Computed values

Compound & Symmetry & Functional & Result \\
\hline
FeCuSb & C2/m & r²SCAN with spin–orbit coupling & magnetic anisotropy constant K 0.72 MJ/m³; MCA energy 0.22 meV per magnetic atom \\
TiNi4Rh & P6/mmm & r²SCAN with spin–orbit coupling & magnetic anisotropy constant K 0.32 MJ/m³; MCA energy 0.035 meV per magnetic atom; magnetic anisotropy field H$_K$ 3.2 T; magnetic hardness parameter √(K/(μ₀M_s²)) 2.52; theoretical (BH)_max 12 kJ/m³ \\
NiPt$_6$Au & P4/mmm & r²SCAN with spin–orbit coupling & magnetic anisotropy constant K 0.062 MJ/m³; MCA energy 0.047 meV per magnetic atom \\
La$_6$FeTe$_2$ & P$\bar{6}$2m & r²SCAN with spin–orbit coupling & magnetic anisotropy constant K 0.070 MJ/m³; MCA energy 0.12 meV per magnetic atom \\